Computed values

PBEsol gives ZnMgHgSe3 (No. 1) an excess enthalpy over a mechanical mixture of Imm2 HgZn2Se3 and Imm2 HgMg2Se3 of 5.230 meV/atom.